Simulation summary

An isolated sheet of Hf2TiS3Se3 (Cm) (2 ML) was studied in DFT-HSE06, where its ionisation energy equals 6.12 eV.

Within WC, a thin film exposing the (0001) face of SiO2 (thickness ~9 Å, S replacing the outermost O atoms) is found to have an ionisation energy of 7.12 eV.

Within PBE+D3(BJ), an isolated sheet of In3GaSe4 (remark: doubtful) is found to have an ionisation energy of 5.95 eV.

An isolated sheet of MnSnCl6 (R3) (1-layer slab) was studied in rev-vdW-DF2, where its ionisation energy equals 6.57 eV.

a (11-20)-oriented ZnInAlS4 surface (R3m) (9.9 Å slab) was studied in DFT-HSE06, where its ionisation energy equals 6.38 eV.

a (10-10)-oriented AgCl surface (P63mc) (14.6 Å slab) was studied in DFT-PBEsol, where its ionisation energy equals 6.38 eV. Measurements on AgCl (Fm-3m) find an ionisation energy of 6 eV (photoemission threshold).

a (11-20)-oriented SiGe surface (R3m) (H-terminated 9.9 Å slab) was studied in DFT-PBE, where its ionisation energy equals 4.56 eV.

a (111)-oriented L12 AlCu3 surface (4.3 Å slab) was studied in DFT-PBE, where its ionisation energy equals 4.70 eV.

The (11-20) surface of InGa3As2Sb2 (P3m1) (4.3 Å film) was studied in DFT-PBEsol, where its ionisation energy equals 5.15 eV.

a (100)-oriented laurionite-type HPbOBr surface (7.3 Å slab) was studied in DFT-r2SCAN, where its ionisation energy equals 6.76 eV.

Within PBE+D3(BJ), a sheet of Zr2N2ClBr (R3m) (1 layer) (remark: doubtful) is found to have an ionisation energy of 6.61 eV.

The (11-20) surface of MgZnO2 (P3m1) (4.9 Å film) was studied in revPBE, where its ionisation energy equals 5.53 eV.

Within DFT (LDA), a (11-20)-oriented AuGaTe2 surface (P3m1) (8.8 Å slab) is found to have an ionisation energy of 5.24 eV.

a (100)-oriented Pb2SSe surface (P4/nmm) (6.4 Å slab) was studied in DFT (LDA), where its ionisation energy equals 4.60 eV.

Copper on the lead site in a sheet of PbSn3O4 (1/4 substitution) was studied in DFT-PBEsol (remark: doubtful), where its ionisation energy equals 4.54 eV.

Within DFT-r2SCAN, a (110)-oriented AlAs surface (4.1 Å slab) is found to have an ionisation energy of 5.91 eV. Experimentally, AlAs (F-43m) has an ionisation energy of 6 eV.